First-principles data

a Ge dangling bond (backed by two Ge and one O) near the interface of HfO2 on Ge(001), 0.4 Å into the Ge from interface 2, the lower (001) face of Ge against HfO2, total charge 0, reaction: Ge-H + H2O → Ge-OH + H2 by HSE (remark: one path at one site in one model; an end point may not be fully relaxed; may include a change elsewhere in the stack; more than one step, with one saddle converged; not checked against measurements) -> transition state (TS) energy with the non-interacting neutral passivated defect and H$_2$O gas molecule as the reference 0.44 eV
threefold-coordinated Ga atom with one dangling bond and three N neighbours, near the interface between SiO$_2$ and the polar faces of GaN, 0.7 Å into the GaN from interface 1, the Ga face, (0001), of GaN against SiO2, total charge 0, reaction: among the atoms of Ga-F + H2O, a step that breaks Ga-O, Ga-F and O-H and forms Ga-O, Ga-O and F-H by r2SCAN+rVV10 (remark: one path at one site in one model; a more direct path may be much lower; an end point may not be fully relaxed; may include a change elsewhere in the stack; not checked against measurements) -> transition state (TS) energy with the non-interacting neutral passivated defect and H$_2$O gas molecule as the reference -0.38 eV
SiO$_2$ on pseudomorphic Si$_{0.5}$Ge$_{0.5}$(001) with the in-plane lattice constant of Si, Si dangling bond (backed by two Si and one Ge, a centre of the Pb family) near the interface, 0.9 Å into the Si0.5Ge0.5 from interface 1, total charge 0, reaction: Si-H + H2O → Si-OH + H2 by r²SCAN (remark: one path at one site in one model; not checked against measurements) -> transition state (TS) energy with the non-interacting neutral passivated defect and H$_2$O gas molecule as the reference 1.36 eV, product-state energy referenced to the isolated neutral passivated defect and gaseous H$_2$O -0.49 eV
near-interfacial Si DB (back bonds to 2 O and 1 Si) in the SiO$_2$/Si$_{0.75}$Ge$_{0.25}$(110) structure with Si$_{0.75}$Ge$_{0.25}$ constrained in-plane to the Si lattice, 1.4 Å into the amorphous SiO2 from interface 1, total charge 0, reaction: Si-F + H2O → Si-OH + HF by HISS (remark: one path at one site in one model; an end point may not be fully relaxed; not checked against measurements) -> transition state (TS) energy with the non-interacting neutral passivated defect and H$_2$O gas molecule as the reference 1.31 eV, product-state energy referenced to the isolated neutral passivated defect and gaseous H$_2$O 0.26 eV